Calculated properties

crystal  space group  system  theory  result
ScInN2  Pmma  (100) surface, 11.3 Å film  HSE06  valence band maximum below the vacuum level 4.18 eV
MgIn2Bi  P4/mmm, No. 123  point defect C_i^0, 32-atom cell  r²SCAN  largest host-atom relaxation distance 0.507 Å